Calculations on Rh5Pt4 (I4/mmm) with r2SCAN meta-GGA yield an imaginary part of the dielectric constant due to interband transitions at 0.5 eV of 114, an imaginary part of the dielectric constant due to interband transitions at 0.75 eV of 73, an imaginary part of the dielectric constant due to interband transitions at 1 eV of 56, an imaginary part of the dielectric constant due to interband transitions at 1.25 eV of 46, an imaginary part of the dielectric constant due to interband transitions at 1.5 eV of 40 and an imaginary part of the dielectric constant due to interband transitions at 2 eV of 26.
With r²SCAN+U, we obtain for FeTiRuO6 (No. 163) a volume of 10.4 Å3/atom.
Calculations on BaAgZnF6 (No. 5) with r2SCAN meta-GGA yield a magnetization M of 0.11 μB per atom.
Calculations on HgNpSnBr6 (No. 149) with r²SCAN+rVV10 yield a Bader partial charge averaged over Hg sites of 0.06 e, a Bader partial charge averaged over Np sites of 2.10 e, a Bader partial charge averaged over Sn sites of 1.22 e and a Bader partial charge averaged over Br sites of -0.56 e.
Calculations on CsTaOCl4 (No. 5) with r²SCAN+rVV10 yield an electron density-of-states effective mass of 2.7 m_0, a 300 K effective density of conduction-band states N_C of 1.1e+20 cm⁻³, an energy separation to the next conduction band of 0.27 eV, an effective hole mass of 2.3 m_0, an effective hole mass for density of states calculations of 4.4 m_0 and a N_V (300 K) of 2.3e+20 cm⁻³.
With r2SCAN meta-GGA, we obtain for Zr3C2 (No. 12) an elastic modulus c44 of 92.2 GPa, an elastic modulus c55 of 101 GPa, an elastic modulus c66 of 115 GPa, an elastic modulus c15 of 9.3 GPa, an elastic modulus c25 of -4.1 GPa and an elastic modulus c35 of 1.7 GPa.
Calculations on MgGa2H2F6 (P-3m1) with r²SCAN+rVV10 yield a Bader partial charge averaged over Mg sites of 1.81 e, a Bader partial charge averaged over Ga sites of 1.80 e, a Bader partial charge averaged over H sites of -0.30 e and a Bader partial charge averaged over F sites of -0.80 e.
Calculations on La2Rh3Ir2B4 (No. 69) with r2SCAN meta-GGA yield a color coordinate L* of 74, an a* value of 3, a b* of 5 and a CIELAB chroma C* of 6.
With r²SCAN+rVV10, we obtain for C16H12NiO12 (No. 2) an elastic modulus c44 of 22.9 GPa, an elastic modulus c55 of 49.7 GPa, an elastic modulus c66 of 19.0 GPa, an elastic modulus c14 of -9.1 GPa, an elastic modulus c15 of -31.1 GPa and an elastic modulus c16 of 14.6 GPa.
Calculations on Li2GeWO6 (No. 146) with r2SCAN meta-GGA yield an E(VB) − E(VB−1) of 0.00 eV.
Calculations on Mn2AuS4 (Fd-3m) with r2SCAN meta-GGA yield a saturation magnetisation μ_0M_s of 0.62 T and a spin polarization ratio at the Fermi level of 100 %.
With r2SCAN meta-GGA, we obtain for Tl2SiS3 (P-1) an electronic band gap at the r2SCAN level without SOC of 2.28 eV. In experiments on it, the band gap is 2.6 eV.